Calculated properties

## face-centered cubic Zr, (001) slab, 4.5 Å thick film
PBE results
theoretical band gap E$_g$: 0.00 eV
lab value: bulk Zr (phase not stated): band gap 0 eV (a metal, no gap)

## Al$_2$CTe in R3m, (11-20) slab, 3.6 Å thick film
PBEsol results
ionization potential: 5.06 eV

## AuGaAl in R-3m, neutral Al vacancy, 24-atom cell
PBEsol results
DOS within ~0.4 eV of E$_F$: 0.343 states/eV per atom

## ordered Hf$_{0.5}$Zr$_{0.5}$S$_{1.5}$Se$_{0.5}$ in P3m1, P replacing Se (P$_\text{Se}$) (next to 3 Hf), 1/6 substitution
MACE-MPA-0+D3(BJ) (machine-learned potential) results
substitution energy: 1.99 eV